Calculated properties

crystal, symmetry, theory, result
YCu₂GaAl, P4/nmm, r2SCAN meta-GGA, mean Bader basin volume (Y) 15.9 Å³; mean Bader basin volume (Cu) 19.9 Å³; mean Bader basin volume (Ga) 18.0 Å³; mean Bader basin volume (Al) 10.9 Å³
Al2PuCl8, C2/c, r2SCAN+rVV10, mean Bader basin volume (Al) 4.5 Å³; mean Bader basin volume (Pu) 23.9 Å³; mean Bader basin volume (Cl) 33.2 Å³
ScPd₃In₂, P4/mmm, r2SCAN meta-GGA, mean Bader basin volume (Sc) 10.4 Å³; mean Bader basin volume (Pd) 20.4 Å³; mean Bader basin volume (In) 17.1 Å³
RbBeBr₃, C2/m, r2SCAN+rVV10, mean Bader basin volume (Rb) 28.6 Å³; mean Bader basin volume (Be) 2.1 Å³; mean Bader basin volume (Br) 38.9 Å³
HgZn₂S₃, Fdd2, r2SCAN meta-GGA, mean Bader basin volume (Hg) 24.1 Å³; mean Bader basin volume (Zn) 13.3 Å³; mean Bader basin volume (S) 26.0 Å³
Zr₂P₃S, P4mm, r2SCAN meta-GGA, mean Bader basin volume (Zr) 12.4 Å³; mean Bader basin volume (P) 18.8 Å³; mean Bader basin volume (S) 20.7 Å³
KNb₅O₁₃, Pbcm, r2SCAN meta-GGA, mean Bader basin volume (K) 20.3 Å³; mean Bader basin volume (Nb) 9.2 Å³; mean Bader basin volume (O) 14.4 Å³
Rb₄KF₅, I4/m, r2SCAN meta-GGA, mean Bader basin volume (Rb) 26.1 Å³; mean Bader basin volume (K) 20.5 Å³; mean Bader basin volume (F) 18.3 Å³